Compound, Symmetry, Theory, zz component of the Y electric-field-gradient tensor in its principal axis system [×10²¹ V/m²], EFG asymmetry parameter η at the Y site, zz component of the Pd electric-field-gradient tensor in its principal axis system [×10²¹ V/m²], EFG asymmetry parameter η at the Pd site, Absolute value of the nuclear quadrupole coupling constant of palladium [MHz], Position of the highest-frequency peak in the palladium NQR spectrum [MHz]
Y2PdGa2, P4/mbm, DFT-r2SCAN, -5.96, 0.74, 7.34, 0.00, 117, 35.1